Computed values

tetragonal CuGaSe4Si in #82 was studied in mBJ (remark: doubtful), where its m_h* (harmonic average over directions) equals 0.667 mₑ.

trigonal SSeTe2Zn4 in #156 was studied in r2SCAN meta-GGA, where its m_h* (harmonic average over directions) equals 0.305 mₑ.

orthorhombic AlAsO4 in #65 was studied in DFT-LDA, where its m_h* (harmonic average over directions) equals 1.228 mₑ.

orthorhombic Al3AsP2 in #21 was studied in DFT-LDA, where its m_h* (harmonic average over directions) equals 0.297 mₑ.

tetragonal Ga2MgN4Pb in #121 was studied in DFT-LDA, where its m_h* (harmonic average over directions) equals 0.262 mₑ.

Within DFT (PBEsol), KBrF2 in P63/mmc is found to have a m_h* (harmonic average over directions) of 2.150 mₑ, a C11 of 24.35 GPa, a C12 of 12.42 GPa, a C13 of 15.84 GPa and a C33 of 33.58 GPa.

Within DFT (PBEsol), rhombohedral BBr2KMg2O3 in #155 is found to have a m_h* (harmonic average over directions) of 2.170 mₑ, a polycrystalline shear modulus in the Voigt-Reuss-Hill approximation of 12.43 GPa, an E_VRH of 32.81 GPa, a C11 of 81.21 GPa, a C12 of 29.87 GPa and a C13 of 16.96 GPa.

Within DFT (PBEsol), tetragonal BiFFr2H5Rb in #107 is found to have a m_h* (harmonic average over directions) of 1.378 mₑ and a highest Γ-point phonon frequency of the simulation cell of 1363 cm⁻¹.

Within r2SCAN+D3(BJ)-ATM, monoclinic Cd2InKSeTe3 in #8 is found to have a m_h* (harmonic average over directions) of 0.358 mₑ.

trigonal MgSe6Zn5 in #156 was studied in DFT-LDA, where its m_h* (harmonic average over directions) equals 0.304 mₑ.

KPbSb in P63mc was studied in DFT (PBEsol) (remark: doubtful: the gap is so narrow that the bands may be inverted), where its m_h* (harmonic average over directions) equals 0.295 mₑ.

Within r2SCAN+D3(BJ), Cs3BS2O in Pm (remark: doubtful) is found to have a m_h* (harmonic average over directions) of 4.915 mₑ.

Within r2SCAN meta-GGA, rhombohedral AuSe2Y in #166 is found to have a m_h* (harmonic average over directions) of 0.428 mₑ.

trigonal AlNaS2 in #164 was studied in r2SCAN meta-GGA (remark: doubtful), where its m_h* (harmonic average over directions) equals 0.819 mₑ.

monoclinic ordered Ga0.5In0.5F2 in #15 was studied in DFT (PBEsol), where its m_h* (harmonic average over directions) equals 0.981 mₑ, its polycrystalline shear modulus in the Voigt-Reuss-Hill approximation equals 20.92 GPa, its E_VRH equals 52.96 GPa, its ν (Hill average) equals 0.266 and its aggregate compressional wave velocity V_P equals 3.598 km s⁻¹.

tetragonal Fr2H3Rb in #139 was studied in PBEsol+SOC, where its m_h* (harmonic average over directions) equals 0.613 mₑ.